Simulation summary

SrAl5Ga (P4mm) by DFT (PBEsol) (remark: doubtful: the cell and its end members may not have kept one structure) => enthalpy of mixing ΔH_mix from the P4/mmm end members SrGa₆ and SrAl₆ -21.55 meV atom⁻¹